Formula & Symmetry & Case & Method & Remark & ΔE_f [eV] \\
\hline
AuCaCu4 & F-43m & V_Cu^0, 24-atom cell, from the pure elements & r2SCAN meta-GGA & - & 0.68 \\
Sc4O & Pm-3m & neutral Sc vacancy (12-fold site), 35-atom cell, O-rich & r2SCAN+D3(BJ)-ATM & doubtful: it includes the strain energy of another functional's geometry & -0.13 \\
InO2Ti4Zn & P-6m2 & V_Ti^0 (site 2 of 2), 32-atom cell, from the pure elements & SevenNet-l3i5 (machine-learned potential) & - & 0.74 \\
AgAuO4Sr2 & C2/m & F_i^0, 24-atom cell, from the pure elements & HSE06 hybrid DFT & doubtful: it includes the strain energy of another functional's geometry & -0.53 \\
NiSi8Ti5Zr2 & Pm & V_Si^0 (site 1 of 8), 32-atom cell, from the pure elements & HSE06 hybrid DFT & doubtful: it includes the strain energy of another functional's geometry & 1.80 \\
BaMg4Sr & F-43m & V_Sr^0, 24-atom cell, from the pure elements & rMS-RPBEl & doubtful: it includes the strain energy of another functional's geometry & 1.55 \\
B8Co3Fe5 & Pm & V_B^0 (site 6 of 8), 32-atom cell, from the pure elements & MACE-MPA-0 (machine-learned potential) & - & 1.02 \\
CrMn4O8 & C2/m & Cr_Mn^0 (site 1 of 3), 26-atom cell, from the pure elements & HSE06 hybrid DFT & not the ground state; doubtful: it includes the strain energy of another functional's geometry & -1.25 \\